First-principles data

rutile GeO2 (space group P42/mnm), interstitial Au, in the lowest form on its migration path by PBEsol (remark: not checked against measurements) => relaxation volume for q = +3, EF at the VBM 26.1 Å3, relaxation volume for q = +3, EF at the CBM 50.8 Å3
MgO (space group Fm-3m), Sc on Mg's site next to Ti on Mg's site, in its lowest form at each charge by r2SCAN (remark: not checked against measurements) => relaxation volume in charge state 0 8.5 Å3
alpha-Al₂O₃ (space group R-3c), Y-Zr pair (Y_{Al}–Zr_{Al}), energetically preferred configuration in each charge state by r2SCAN (remark: not checked against measurements) => relaxation volume in charge state 0 26.0 Å3
diamond-cubic Ge (space group Fd-3m), S on Ge's site next to S on Ge's site, in its lowest form at each charge by DD-r2SCAN => relaxation volume for q = +2, EF at the VBM 5.6 Å3, relaxation volume for q = +2, EF at the CBM 21.1 Å3, rate of change of the formation energy with equibiaxial tensile strain in (001), charge +2, Fermi level at the top of the valence band -33 meV/%, strain derivative of the defect formation energy for uniaxial stress along [110] (tensile strain positive), charge state +2, EF at the VBM, minimum over defect orientations -77 meV/%, upper limit over orientations of the formation energy vs. tensile strain slope, uniaxial stress along [110], charge +2, Fermi energy at the valence band edge 45 meV/%
monoclinic HfO₂, Ni interstitial defect (Niᵢ), energetically preferred configuration in each charge state by HSE06 (remark: not checked against measurements) => relaxation volume for q = +2, EF at the VBM 6.1 Å3, relaxation volume for q = +2, EF at the CBM 6.2 Å3, rate of change of the formation energy with equibiaxial tensile strain in (001), charge +2, Fermi level at the top of the valence band -131 meV/%, strain derivative of the defect formation energy under uniaxial tension along [100], charge state +2, Fermi level at the VBM -52 meV/%
Si2N2O (space group Cmc21), C on N's site next to N on O's site, in its lowest form at each charge by HSE06 (remark: not checked against measurements) => relaxation volume in charge state 0 -0.2 Å3, strain derivative of the formation energy in charge state 0 under tensile biaxial strain in the (001) plane 91 meV/%, strain coefficient of the formation energy for uniaxial stress along [100], tension positive, charge state q = 0 111 meV/%
wurtzite GaN (space group P6₃mc), Sn-vacancy pair (Sn_{Ga}–V_{Ga}), energetically preferred configuration in each charge state by r2SCAN (remark: not checked against measurements) => relaxation volume for q = -2, EF at the VBM 8.4 Å3, relaxation volume for q = -2, EF at the CBM -3.0 Å3, rate of change of the formation energy with equibiaxial tensile strain in (001), charge -2, Fermi level at the top of the valence band -160 meV/%, strain derivative of the defect formation energy for uniaxial stress along [100] (tensile strain positive), charge state -2, EF at the VBM, minimum over defect orientations -55 meV/%, upper limit over orientations of the formation energy vs. tensile strain slope, uniaxial stress along [100], charge -2, Fermi energy at the valence band edge -52 meV/%
W (space group Pm-3n), interstitial Br, most stable site, Br next to 5 W by r2SCAN (remark: rough, from a coarse k-mesh) => V_rel 22.1 Å3